Calculated properties

molybdenum in Im$\bar{3}$m, ordered alloy with magnesium at a site fraction x = 1/16 on the molybdenum sublattice, uncharged Mo$_{15}$Mg ordered cell, symmetry Pm-3m, pulled along [100] under uniaxial stress; r²SCAN; true tensile stress (at 13.6% tensile strain) 26.8 GPa; true tensile stress (at 15% tensile strain) 26.4 GPa; true tensile stress (at 17.5% tensile strain) 24.8 GPa